Calculated properties

| Crystal | Space group | System | Theory | Result |
|---|---|---|---|---|
| rhombohedral NiZrO3 | R-3 | - | rigid-ion Morse (force field) | lowest optical-branch frequency at the BZ center (negative for an imaginary mode) 152.6 cm^-1 |
| monoclinic CaGa4O7 | C2/c | uniaxial [100] strain of +0.8% | DFT-HSE06 | theoretical direct gap E_g,dir 4.443 eV |